Task: estimate the DFT (r2SCAN) result for TaNbSb2O10 (space group Pm).
Answer: E_form -2.22 eV/atom

Q: What does DFT (PBEsol) give for Ti3Zn (space group No. 221) (remark: doubtful)?
A: The mean carrier speed at the Fermi energy is 1.900 10⁵ m/s.